HSE06@PBE run on ordered InTe0.25Se0.25S0.5, isolated sheet, -1% in-plane uniaxial strain perpendicular to the shortest lattice vector (remark: doubtful) finished: electron affinity = 4.2 eV
DFT (PBE) run on W2CoNi [Pmmm] finished: Poisson's ratio (Hill average) = 0.307, longitudinal speed of sound in a polycrystal = 5.329 km/s, transverse speed of sound in a polycrystal = 2.814 km/s, elastic Debye temperature = 395.4 K